Computed values

DFT (r2SCAN) gives Cu9GaSc2 (space group P4/mmm) a B0 of 124 GPa.

DFT (PBEsol) predicts that Au2Mo2O7 (space group P-1) has a B0 of 32 GPa.